Computed values

Formula	Symmetry	Theory	Remark	E_mix (ref. Na₂YBiSe₄ and Na₂YBiTe₄, both P2/m) [meV per atom]
monoclinic Na₂YBiTe₃Se	Pm, #6	LDA	doubtful: it includes the strain energy of another functional's geometry	3.938